Q: What does PET-OMat-S (machine-learned potential) give for a Ta dopant on an Y site (TaY) in PTeY2 (No. 194) (1-in-16 replacement)?
A: The substitution energy E_sub is 3.18 eV.

Task: estimate the r2SCAN meta-GGA result for the intermetallic Ru2Ir3Co2(100) surface (No. 12) (8.7 Å thick film).
Answer: average distance from each atom to its closest neighbor 2.532 Å, film thickness measured between the outermost atomic centers 7.804 Å and shortest interatomic contact 2.476 Å